{"compound": "Bi2In2Au3(001)", "space_group": "#12", "system": "11.5 Å film", "method": "DFT (r2SCAN)", "γ_surf [J m-2]": 0.27}
{"compound": "RhLiRb2H6(11-20)", "space_group": "#164", "system": "5.9 Å film", "method": "HISS", "remark": "doubtful: it includes the strain energy of another functional's geometry", "γ_surf [J m-2]": 0.30}
{"compound": "Rb5Au3O2", "space_group": "Pbam", "system": "(100) surface, 11.0 Å film", "method": "AM05", "remark": "doubtful: it includes the strain energy of another functional's geometry", "γ_surf [J m-2]": 0.28}
{"compound": "SnCu2P2(11-20)", "space_group": "#164", "system": "7.6 Å film", "method": "DFT (r2SCAN)", "γ_surf [J m-2]": 0.69}
{"compound": "InTaO4", "space_group": "Cmmm", "system": "(100) surface, 16.9 Å film", "method": "DFT (LDA)", "remark": "doubtful: it includes the strain energy of another functional's geometry", "γ_surf [J m-2]": 2.41}
{"compound": "LuFrSe2(11-20)", "space_group": "#166", "system": "10.3 Å film", "method": "DFT (PBEsol)", "γ_surf [J m-2]": 0.50}
{"compound": "MgPt3Ga3", "space_group": "R-3", "system": "(10-11) surface, 11.0 Å film", "method": "DFT (PBEsol)", "γ_surf [J m-2]": 1.40}
{"compound": "Cu2SiTe3", "space_group": "Imm2", "system": "(100) surface, 4.2 Å film", "method": "r2SCAN+SOC", "remark": "doubtful: it includes the strain energy of another functional's geometry", "γ_surf [J m-2]": 0.30}
{"compound": "Cu5Au4Ni(110)", "space_group": "#123", "system": "4.1 Å film", "method": "hybrid DFT (HSE06)", "remark": "doubtful: it includes the strain energy of another functional's geometry", "γ_surf [J m-2]": 1.26}
{"compound": "SnPt2Y2(100)", "space_group": "#127", "system": "11.4 Å film", "method": "DFT (PBEsol)", "γ_surf [J m-2]": 1.50}
{"compound": "YO2(010)", "space_group": "#12", "system": "7.4 Å film", "method": "hybrid DFT (HSE06)", "γ_surf [J m-2]": 1.37}
{"compound": "NiRu2Mo3(11-20)", "space_group": "#187", "system": "6.8 Å film", "method": "DFT (LDA)", "remark": "doubtful: it includes the strain energy of another functional's geometry", "γ_surf [J m-2]": 3.17}
{"compound": "Fe3N2(001)", "space_group": "#62", "system": "5.5 Å film", "method": "DFT (r2SCAN)", "γ_surf [J m-2]": 1.80}
{"compound": "GaVO4", "space_group": "C2/m", "system": "(001) surface, 18.6 Å film", "method": "hybrid DFT (HSE06)", "γ_surf [J m-2]": 0.27}
{"compound": "NiCu4Al2", "space_group": "R3m", "system": "(11-20) surface, 6.6 Å film", "method": "DFT (LDA)", "remark": "doubtful: it includes the strain energy of another functional's geometry", "γ_surf [J m-2]": 2.00}
{"compound": "TaWMo2", "space_group": "P4/mmm", "system": "(110) surface, 4.5 Å film", "method": "DFT (LDA)", "remark": "doubtful: it includes the strain energy of another functional's geometry", "γ_surf [J m-2]": 3.40}